formula  symmetry  system  theory  remark  result
trigonal As4Ca3Cu2Mg2  #164  -  LDA+SOC  -  min. optical phonon freq. at Γ (imag. as negative) 64.60 cm^-1
monoclinic BiIn2SbSe4  #10  biaxially strained by +1.6% in the (001) plane  LDA  -  min. optical phonon freq. at Γ (imag. as negative) 37.23 cm^-1
tetragonal Co2Si2Ti  #139  fixed Co2HfSi2 cell  r2SCAN  -  ρ0 × λ (∥ c) 8.379 10⁻¹⁶ Ω m²
rhombohedral ordered AlTe0.25Se0.25S0.5  #160  -  HSE06+D3(BJ)  -  c13 13.50 GPa; c33 44.72 GPa; c44 11.69 GPa; Poisson's ratio from the Hill-averaged bulk and shear moduli 0.249
rhombohedral O12WY6  #148  -  r2SCAN  -  min. optical phonon freq. at Γ (imag. as negative) 113.1 cm^-1; orientationally averaged electronic relative permittivity εr,∞ 4.208; zero-frequency electronic refractive index (directional average) 2.051; birefringence (ne − no) -0.052
tetragonal CoNZn3  #123  +2% strain applied along the [001] axis  r2SCAN  -  lattice parameter along the a axis 4.117 Å; lattice constant c 3.700 Å; ρ 7.126 g/cc; nearest-neighbor distance averaged over all atoms 2.117 Å; minimum first-shell distance around Co 1.850 Å; maximum first-shell bond length around cobalt 1.850 Å
Na2HOCl  P21/m  -  r2SCAN  -  lattice parameter along the a axis 5.830 Å; lattice constant b 3.634 Å; lattice constant c 7.267 Å; ρ 2.171 g/cc; nearest-neighbor distance averaged over all atoms 1.855 Å; angle β between the conventional lattice vectors a and c 102.1 deg
trigonal Mg2Na2O7Si2  #162  -  HSE06  doubtful: two programs disagree under PBEsol  min. optical phonon freq. at Γ (imag. as negative) -28.99 cm^-1